r2SCAN+D3(BJ) run on Ba2NdSbO6 (space group R-3), -2.4% uniaxial strain along [0001] (remark: 4f moments left out) finished: largest spin moment on one atom = 0.000 μB
HSE06 run on TaMo3S5Se3 (space group P3m1), +3% biaxial strain in the (0001) plane (remark: doubtful) finished: largest spin moment on one atom = 0.035 μB